Calculated properties

Calculations on the reaction Ru(C2H5)Cp(CO)2* → Ru(cyclo[CCHCHCHCH])(C2H5)(CO)2* + H* on Ru(10-11) with r2SCAN+rVV10//rev-vdW-DF2 (remark: this method puts whole depositions too far uphill; a ligand is bound by another atom than usual; a pose with a barely broken bond is lower) yield a reaction energy (each species adsorbed separately) of -1.62 eV.

Calculations on the reaction C7H5O* + H2 → benzaldehyde + H* at a full inhibitor layer of benzaldehyde (bound by benzaldehyde → C7H5O* + ½ H2; 2.0 per nm²) on bare Mo(110) surface (1.54 nm² cell) with r2SCAN+rVV10 (remark: this method missed its lab check on layers' densities and losses) yield a reaction energy (from the separated reactants to the adsorbed products) of -1.15 eV, a reaction energy (from the separated reactants to the separated products) of 2.92 eV and a desorption energy of the gaseous product of 4.07 eV.

Calculations on the reaction O-H* + Ta(NtBu)(NMe2)3 → O-Ta(NtBu)(NMe2)2* + HNMe2 (Ta(NtBu)(NMe2)3 = (tert-butylimido)tris(dimethylamido)tantalum) on OH-terminated amorphous SiO$_2$ (4.1 OH nm⁻²) (1.45 nm² cell) with r2SCAN+rVV10 (remark: not checked against measurements; one patch of a glass that a learned potential made; the slab has a lower form) yield a reaction energy (from the separated reactants to the adsorbed products) of -2.13 eV, a reaction energy (from the separated reactants to the separated products) of -1.34 eV, a reaction energy (from the separated reactants to the separated products, with the surface annealed) of -1.51 eV and a desorption energy of the gaseous product of 0.79 eV.